[r2SCAN+rVV10] cubic Cu₃Au(111)/tetragonal Pt₂Si(101) interface: interface separation energy = 2.58 J m-2, shortest interatomic distance across the interface = 2.47 Å, V_CPD = -0.0989 eV
[r2SCAN+rVV10] cubic TbTe(100)/cubic InAs(100) interface (remark: this method failed a lab check: work of separation): interface separation energy = 0.986 J m-2